Crystal & Space group & Method & Calculated bandgap [eV] \\
\hline
HfSiC$_{2}$ & P$\bar{4}$m2, tetragonal & vdW-DF-cx & 0.00 \\
ZrSnS4 & I-4 & HSE03 & 2.20 \\